DFT results

At the r²SCAN level, Cu<sub>2</sub>YCeO<sub>2</sub>Se<sub>2</sub> (space group P4mm) shows an electric field gradient (EFG) V<sub>zz</sub> at oxygen nuclei of -1.23 ×10²¹ V/m², an EFG asymmetry parameter η at the O site of 0.21, an absolute value of the nuclear quadrupole coupling constant of oxygen of 0.763 MHz and a highest nuclear quadrupole resonance frequency of oxygen of 0.227 MHz.